First-principles data

RbRhAs (P4/nmm) by r2SCAN+rVV10 -> charge-current spin polarization P$_j$ (majority spin positive) 0.0 %
CaIn7N2 (P-3m1) by r2SCAN+rVV10 -> charge-current spin polarization P$_j$ (majority spin positive) 0.0 %, square root of the Fermi-surface average of v_F² 7.44 10⁵ m/s, smallest unscreened plasma frequency for any polarisation direction 1.45 eV, resistivity × mean free path (ρλ) 22.2 10⁻¹⁶ Ω m², minimum ρλ over the transport axes 15.6 10⁻¹⁶ Ω m², resistivity × electron MFP, worst axis 147.7 10⁻¹⁶ Ω m²
tetragonal Al$_2$Pd$_5$Y (I4/mmm) by r2SCAN meta-GGA -> charge-current spin polarization P$_j$ (majority spin positive) 0.0 %, smallest unscreened plasma frequency for any polarisation direction 3.20 eV, ω$_p$ (maximum over directions) 4.48 eV, resistivity × mean free path (ρλ) 20.9 10⁻¹⁶ Ω m², minimum ρλ over the transport axes 17.4 10⁻¹⁶ Ω m², resistivity × electron MFP, worst axis 35.0 10⁻¹⁶ Ω m²
monoclinic PdS$_6$V$_2$ (C2/m) by r2SCAN+rVV10 -> charge-current spin polarization P$_j$ (majority spin positive) 0.0 %, square root of the Fermi-surface average of v_F² 4.53 10⁵ m/s, smallest unscreened plasma frequency for any polarisation direction 0.49 eV, resistivity × mean free path (ρλ) 52.7 10⁻¹⁶ Ω m², minimum ρλ over the transport axes 21.4 10⁻¹⁶ Ω m², resistivity × electron MFP, worst axis 628.2 10⁻¹⁶ Ω m²
KMo6S8 (R-3) by r2SCAN meta-GGA -> charge-current spin polarization P$_j$ (majority spin positive) 8 %, smallest unscreened plasma frequency for any polarisation direction 1.37 eV, ω$_p$ (maximum over directions) 1.42 eV, resistivity × mean free path (ρλ) 45.7 10⁻¹⁶ Ω m², minimum ρλ over the transport axes 45.2 10⁻¹⁶ Ω m², resistivity × electron MFP, worst axis 46.8 10⁻¹⁶ Ω m²
CsCu4P2 (R-3m) by r2SCAN meta-GGA -> charge-current spin polarization P$_j$ (majority spin positive) 0.0 %, smallest unscreened plasma frequency for any polarisation direction 0.31 eV, ω$_p$ (maximum over directions) 4.75 eV, resistivity × mean free path (ρλ) 23.1 10⁻¹⁶ Ω m², minimum ρλ over the transport axes 15.5 10⁻¹⁶ Ω m², square root of the Fermi-surface average of v_F² 6.68 10⁵ m/s
LuNiIrB (P1) by r2SCAN meta-GGA -> charge-current spin polarization P$_j$ (majority spin positive) 0.0 %, smallest unscreened plasma frequency for any polarisation direction 1.91 eV, ω$_p$ (maximum over directions) 2.58 eV, resistivity × mean free path (ρλ) 25.1 10⁻¹⁶ Ω m², minimum ρλ over the transport axes 18.0 10⁻¹⁶ Ω m², resistivity × electron MFP, worst axis 32.0 10⁻¹⁶ Ω m²
NaPd3 (R-3m) by r2SCAN meta-GGA -> charge-current spin polarization P$_j$ (majority spin positive) 0.0 %, smallest unscreened plasma frequency for any polarisation direction 3.50 eV, ω$_p$ (maximum over directions) 4.46 eV, resistivity × mean free path (ρλ) 13.5 10⁻¹⁶ Ω m², minimum ρλ over the transport axes 11.9 10⁻¹⁶ Ω m², resistivity × electron MFP, worst axis 18.6 10⁻¹⁶ Ω m²
Th3In (P4122) by r2SCAN meta-GGA -> charge-current spin polarization P$_j$ (majority spin positive) 0.0 %, smallest unscreened plasma frequency for any polarisation direction 2.05 eV, ω$_p$ (maximum over directions) 2.53 eV, resistivity × mean free path (ρλ) 26.1 10⁻¹⁶ Ω m², minimum ρλ over the transport axes 20.8 10⁻¹⁶ Ω m², resistivity × electron MFP, worst axis 30.0 10⁻¹⁶ Ω m²
hexagonal Nb$_3$Te$_4$ (P6$_3$/m) by r2SCAN+rVV10 -> charge-current spin polarization P$_j$ (majority spin positive) 0.0 %, square root of the Fermi-surface average of v_F² 2.19 10⁵ m/s, smallest unscreened plasma frequency for any polarisation direction 0.50 eV, resistivity × mean free path (ρλ) 48.8 10⁻¹⁶ Ω m², minimum ρλ over the transport axes 17.9 10⁻¹⁶ Ω m², resistivity × electron MFP, worst axis 351.7 10⁻¹⁶ Ω m²
orthorhombic Ge$_5$Y$_3$ by r2SCAN meta-GGA -> charge-current spin polarization P$_j$ (majority spin positive) 0.0 %, smallest unscreened plasma frequency for any polarisation direction 1.74 eV, ω$_p$ (maximum over directions) 3.54 eV, resistivity × mean free path (ρλ) 31.8 10⁻¹⁶ Ω m², minimum ρλ over the transport axes 19.6 10⁻¹⁶ Ω m², resistivity × electron MFP, worst axis 60.2 10⁻¹⁶ Ω m²
Y4ZrGe3 (P-31m) by DFT (PBE) -> charge-current spin polarization P$_j$ (majority spin positive) 0.0 %
orthorhombic B$_2$Ni$_3$Sc (Imma) by r2SCAN meta-GGA -> charge-current spin polarization P$_j$ (majority spin positive) 0.0 %, smallest unscreened plasma frequency for any polarisation direction 2.87 eV, ω$_p$ (maximum over directions) 4.22 eV, resistivity × mean free path (ρλ) 12.8 10⁻¹⁶ Ω m², minimum ρλ over the transport axes 9.6 10⁻¹⁶ Ω m², resistivity × electron MFP, worst axis 19.0 10⁻¹⁶ Ω m²
orthorhombic B$_2$PaV (Pnma) by r2SCAN meta-GGA -> charge-current spin polarization P$_j$ (majority spin positive) 0.0 %, smallest unscreened plasma frequency for any polarisation direction 1.72 eV, ω$_p$ (maximum over directions) 1.92 eV, resistivity × mean free path (ρλ) 25.2 10⁻¹⁶ Ω m², minimum ρλ over the transport axes 22.3 10⁻¹⁶ Ω m², resistivity × electron MFP, worst axis 27.2 10⁻¹⁶ Ω m²
hexagonal PPdSr (P-6m2) by DFT (PBEsol) -> charge-current spin polarization P$_j$ (majority spin positive) 0.0 %, middle plasma frequency divided by the lowest 8.9
tetragonal GaRu$_2$V (I4/mmm) by r2SCAN meta-GGA -> charge-current spin polarization P$_j$ (majority spin positive) 0.0 %, smallest unscreened plasma frequency for any polarisation direction 1.08 eV, ω$_p$ (maximum over directions) 1.18 eV, resistivity × mean free path (ρλ) 110.9 10⁻¹⁶ Ω m², minimum ρλ over the transport axes 105.8 10⁻¹⁶ Ω m², resistivity × electron MFP, worst axis 122.8 10⁻¹⁶ Ω m²